First-principles data

crystal; symmetry; method; remark; result
YMnSiO5; C2/c; r²SCAN; -; "volumetric mass density 4.63 g/cm^3; energy above the convex hull of competing phases 19 meV atom⁻¹; cohesion energy 6.32 eV/atom"
NaNbO3; I-42d, #122; DD-r2SCANH with spin-orbit coupling; -; offset of the lowest direct gap above the band gap computed with DD-r²SCANH 0.39 eV
Li3Mg2OsO6; Fddd; HSE; -; enthalpy of formation -2.07 eV/atom
γ-Ca2SiO4; Pnma; DD-r2SCANH; -; calculated E_gap 7.87 eV
N3SiTa; Pc, #7; r²SCAN; -; calculated Eg^dir 1.97 eV
Bi2CuInO6; Pbca; r2SCAN+rVV10; -; enthalpy of formation -1.31 eV/atom
Mn2WF7; C2; r2SCAN+U; -; "maximum on-site magnetic moment 4.24 μB; saturation magnetic polarisation Js 0.00 T; lowest energy among non-FM spin configurations, referenced to FM -16 meV per magnetic atom"
As4Ba2Fe3K2P4Ru5; Cmm2, #35; GGA-PBEsol; -; net magnetization 0.00 μB per atom
Mo(N3)3; Pm-3m; GGA-PBEsol; -; net magnetization 0.00 μB per atom
Li2MnNi5O8; P42/mmc, #131; r2SCAN+U; -; "volumetric mass density 5.71 g/cm^3; energy above the convex hull of competing phases 23 meV atom⁻¹"
La2NbAg; P21/c; r²SCAN; -; calculated E_gap 0.00 eV
NiS6Sb2Sn; P21/c, #14; r2SCAN+rVV10; -; enthalpy of formation -0.39 eV/atom
CeHSe; I41md, #109; r²SCAN; the magnetic order is undecided; "maximum on-site magnetic moment 0.92 μB; saturation magnetic polarisation Js 0.20 T"
BaBe5P4; I-4, #82; HSE; -; calculated E_gap 0.73 eV
In3P2; Pm, #6; r2SCAN+rVV10; -; enthalpy of formation -0.26 eV/atom
Ba4Bi4CuIn; Pnma, #62; r2SCAN+rVV10; -; net magnetization 0.00 μB per atom
Si2SnZr6; P-62c, #190; r²SCAN; -; net magnetization 0.00 μB per atom
CIn3; P-3m1, #164; r²SCAN; -; net magnetization 0.00 μB per atom
NaO5V3; Cmcm, #63; r²SCAN; -; enthalpy of formation -2.52 eV/atom
AlAs2GaSZn (11-22) surface; P3m1, #156; r²SCAN; -; E_surf 0.87 J/m^2
CrN5P2; P-1, #2; r2SCAN+rVV10; -; "volumetric mass density 2.96 g/cm^3; energy above the convex hull of competing phases 42 meV atom⁻¹; cohesion energy 4.86 eV/atom"
KCu2FeV2O9; Cmcm; r2SCAN+U; the magnetic order is undecided; net magnetization 0.00 μB per atom
AlAsCa2O6; P21/c, #14; HSE; -; calculated E_gap 4.66 eV
Mg4Ni2O8Si; I4/mmm, #139; r2SCAN+U; -; V/N 9.5 Å^3/atom